Computed values

| crystal | symmetry | system | theory | remark | result |
|---|---|---|---|---|---|
| K2Sr2STe2 | Immm | - | r2SCAN | - | volume 37 Å³ per atom |
| Ni6TiSi4 | P-6m2 | - | vdW-DF-C09 | doubtful: it includes the strain energy of another functional's geometry | energy of formation -0.6 eV per atom |
| Hf4C2SbAs | P-6m2 | (11-20) surface, 5.1 Å film | r2SCAN | - | mean distance to the nearest neighbour 2.340 Å; distance between the film's outermost nuclei 4.158 Å; shortest distance between two atoms 2.150 Å |
| FePdP (100) surface | P4/nmm | 10.8 Å film | rev-vdW-DF2 | doubtful | work function 5.2 eV |
| ordered Cd0.6Hg0.2Zn0.2S | R3m | - | r2SCAN | - | volume 24 Å³ per atom |
| Ra2LuMoO6 (110) surface | Fm-3m | 11.8 Å film | HSE06 | doubtful: it includes the strain energy of another functional's geometry | surface energy 1.1 J/m² |
| AlB2-type VB2 | P6/mmm | (10-11) surface, 11.7 Å film | r2SCAN | - | mean distance to the nearest neighbour 1.884 Å; distance between the film's outermost nuclei 10.39 Å; shortest distance between two atoms 1.663 Å |
| Bi2SSe2 (001) surface | Pnma | 5.8 Å film | HSE06 | - | electron affinity 4.3 eV |
| Sr5Si2As | I4/mcm | neutral arsenic self-interstitial (As_{i}), 32-atom cell, from the pure elements | r2SCAN+SOC | doubtful: it includes the strain energy of another functional's geometry | defect formation energy -1.1 eV |
| Co2RuPdCu3 | Fmm2 | - | PBEsol+DMFT | - | calculated band gap 0.0 eV |
| LiAlP2S6 | - | phosphorus-site lead (Pb_{P}) in a sheet, 1 in 8 | PBEsol+D3(BJ) | - | ionization potential 6.2 eV |
| Nb2Ru (001) surface | I4/mmm | 19.1 Å film | HSE06 | - | calculated band gap 0.0 eV |
| IrSn2 | Fm-3m | - | WC | - | density of states within about 0.4 eV of the Fermi level 0.455 states/eV per atom |
| W3VS5Se3 | P3m1 | - | HISS | - | largest spin moment on one atom 1.201 μB |
| Hf2Zr2CN (100) surface | Cmmm | 3.8 Å film | HSE06 | - | work function 3.7 eV |
| Cs2CaMnF6 | Fm-3m | - | PBEsol | - | calculated widest gap near the Fermi level 2.824 eV; calculated gap between filled and empty levels 2.824 eV |